Computed values

Calculations on AlSiTe3 in No. 162 with r²SCAN+rVV10 yield a ΔEf of -0.33 eV atom⁻¹.